DFT results

Compound  Space group  Case  Functional  Result
MoRu12  Im-3  on the lattice of MoAl12  DFT-LDA  DOS within ~0.4 eV of EF 1.341 states/eV per atom
K2ZrTaN6  P4/mmm  P4/mmm order with 33% unlike pairs  DFT (PBEsol)  DOS within ~0.4 eV of EF 1.002 states/eV per atom; energy relative to the Fm-3m ordering 18.26 meV atom⁻¹
NpSi2  C2/c  +3.6% uniaxial strain along [010]  HSE06 hybrid DFT  DOS within ~0.4 eV of EF 0.491 states/eV per atom; maximum site-projected spin moment 3.579 Bohr magnetons
Nb3VAu2  P1  -  r2SCAN meta-GGA  DOS within ~0.4 eV of EF 0.686 states/eV per atom; energy relative to the Amm2 ordering 9.095 meV atom⁻¹
LaAg3O4  Pm-3n  -  PBEsol+SOC  DOS within ~0.4 eV of EF 0.340 states/eV per atom
Pb3TaHf2O9  P-3m1  -  HSE06 hybrid DFT  DOS within ~0.4 eV of EF 0.274 states/eV per atom
CuPt-ordered In2AsSb  -  -  MS1  DOS within ~0.4 eV of EF 0.059 states/eV per atom
Sr2NiO3Cl  P4/nmm  -  rMGGAC  DOS within ~0.4 eV of EF 0.212 states/eV per atom; spin polarisation in the vicinity of the Fermi level 84.29 %; maximum site-projected spin moment 1.045 Bohr magnetons